First-principles data

We ran r2SCAN on Cd4Te3Se in P-43m and found that its E_mix (ref. CdTe and CdSe, both F-43m) is 10.66 meV per atom.

When ordered CdTe0.5Se0.5 in #115 is calculated with HSEsol (remark: doubtful: it includes the strain energy of another functional's geometry), the E_mix (ref. CdTe and CdSe, both F-43m) is 15.45 meV per atom.